With rev-vdW-DF2, we obtain for dissociation of adsorbed AlClF into AlCl* and F* on Al-terminated Al3Ti(110) an aluminum-fluorine distance in the activated complex (bond being broken) of 2.62 angstrom, an imaginary frequency of the transition state (magnitude, rigid slab) of 98 cm^-1, a Q_ads^TS (Bader, net) of -1.12 e and a ZPE(TS) − ZPE(reactant state) of -0.02 eV.